Simulation summary

crystal, space group, theory, result
ZnNi₁₄V, "P4/mmm, tetragonal", DFT (r2SCAN), shortest Ni–Ni bond length 2.45 Å; dNN(Ni–Zn) 2.48 Å; dNN(V–Ni) 2.48 Å
SnGe₃I₈, "R3̄m, rhombohedral", r2SCAN+rVV10, dNN(Ge–I) 3.01 Å; dNN(Sn–I) 3.14 Å
ZnAu₇, "Fm3̄m, cubic", DFT (r2SCAN), shortest Au–Au bond length 2.90 Å; dNN(Au–Zn) 2.90 Å
InZn₄Sc₅, "P4/mmm, tetragonal", DFT (r2SCAN), dNN(Sc–Zn) 2.86 Å; dNN(Sc–In) 3.09 Å
WTiGe, "Pnma, orthorhombic", DFT (r2SCAN), dNN(W–Ge) 2.54 Å; dNN(Ti–Ge) 2.63 Å
Np₂Rb₃O₅F₂, "I4/mmm, tetragonal", DFT (r2SCAN), dNN(Np–O) 2.16 Å; dNN(Np–F) 2.36 Å; dNN(Rb–F) 2.80 Å; dNN(Rb–O) 3.03 Å
Ga₄CuPd, "I4/mcm, tetragonal", DFT (r2SCAN), dNN(Pd–Cu) 2.57 Å; dNN(Pd–Ga) 2.62 Å
La2Zn3Ga4Sn, P-4m2, DFT (r2SCAN), dNN(Zn–Ga) 2.43 Å; dNN(Ga–Sn) 2.71 Å; dNN(La–Ga) 3.33 Å
Ga₃PdNi₂, "P4/mmm, tetragonal", DFT (r2SCAN), dNN(Ni–Ga) 2.50 Å; dNN(Pd–Ga) 2.66 Å
CrMoWV, "F4̄3m, cubic", DFT (r2SCAN), dNN(V–Mo) 2.64 Å; dNN(W–Cr) 2.64 Å; dNN(W–Mo) 2.64 Å
Er₂O₂Se, "P3̄m1, trigonal", DFT (r2SCAN), dNN(Er–O) 2.24 Å; dNN(Er–Se) 2.93 Å
ZnAuRhTa, "P4mm, tetragonal", DFT (r2SCAN), dNN(Rh–Zn) 2.60 Å; dNN(Ta–Rh) 2.73 Å; dNN(Au–Zn) 2.75 Å
Cs2AgPuBr6, C2/m, r2SCAN+U, dNN(Ag–Br) 2.85 Å; dNN(Pu–Br) 2.87 Å; dNN(Cs–Br) 3.85 Å
AuPt₃O₆, "Cmmm, orthorhombic", DFT (r2SCAN), dNN(Pt–O) 1.99 Å; dNN(Au–O) 2.29 Å
Na2Ni(CN)4·3H2O, P-1, r2SCAN+rVV10, dNN(O–H) 0.97 Å; dNN(C–N) 1.16 Å; dNN(Ni–C) 1.83 Å; dNN(Na–O) 2.35 Å
Ta₂CuLaO₇Br, "P4/mmm, tetragonal", r2SCAN+U, dNN(Ta–O) 1.78 Å; dNN(Cu–O) 1.84 Å; dNN(La–O) 2.66 Å; dNN(Cu–Br) 2.75 Å
La4Pt3Te, P63/mmc, DFT (r2SCAN), dNN(La–Pt) 2.96 Å; dNN(La–Te) 3.35 Å
Sr4Bi6Se13, P21/m, r2SCAN+rVV10, dNN(Bi–Se) 2.71 Å; dNN(Sr–Se) 3.00 Å
NbTa₈, "I4/mmm, tetragonal", DFT (r2SCAN), shortest Ta–Ta bond length 2.85 Å; dNN(Ta–Nb) 2.86 Å
IrRhCuS₄, "Imma, orthorhombic", DFT (r2SCAN), dNN(Cu–S) 2.28 Å; dNN(Ir–S) 2.36 Å; dNN(Rh–S) 2.37 Å
MgYbK₂P₂, "P4̄m2, tetragonal", r2SCAN+rVV10, dNN(Mg–P) 2.73 Å; dNN(Yb–P) 2.73 Å; dNN(K–P) 3.33 Å
IrRuBiBa₃O₉, "Cc, monoclinic", DFT (r2SCAN), dNN(Ru–O) 1.92 Å; dNN(Ir–O) 1.99 Å; dNN(Bi–O) 2.22 Å; dNN(Ba–O) 2.73 Å
Au2InGa3, P-4m2, DFT (r2SCAN), dNN(Au–Ga) 2.64 Å; dNN(Au–In) 2.76 Å
Ca3GeBr8, R-3m, r2SCAN+rVV10, dNN(Ge–Br) 2.83 Å; dNN(Ca–Br) 2.88 Å